DFT results

orthorhombic antiperovskite Sr₃SiO by r²SCAN+rVV10 → density 4.02 g/cm³, energy above competing phases -24 meV/atom, cohesive energy 4.23 eV/atom
Sr₇Zr(BO₃)₆ in R3̄, no. 148 by r2SCAN → density 4.11 g/cm³, energy above competing phases -1 meV/atom, cohesive energy 6.45 eV/atom
La3BeSi3 in Imm2 by r2SCAN → density 5.13 g/cm³, energy above competing phases 18 meV/atom, cohesive energy 4.94 eV/atom, states at Fermi level 0.42 per eV per atom
Fe₁₇O₁₈ in P1̄, no. 2 by HSE06 → density 5.71 g/cm³, energy above competing phases 46 meV/atom
BaMoF₇ in P2₁/c, no. 14 by r²SCAN+U → density 4.42 g/cm³, energy above competing phases 81 meV/atom
Ba₂AsCl in R3̄m, no. 166 by r²SCAN+rVV10 → density 4.45 g/cm³, energy above competing phases -17 meV/atom, cohesive energy 4.24 eV/atom
ScNbSi in Pnma, no. 62 by r2SCAN → density 5.01 g/cm³, energy above competing phases 56 meV/atom, cohesive energy 5.68 eV/atom, states at Fermi level 0.72 per eV per atom
BiInO₄ in Cmmm, no. 65 by r2SCAN → density 8.03 g/cm³, energy above competing phases 27 meV/atom, cohesive energy 3.97 eV/atom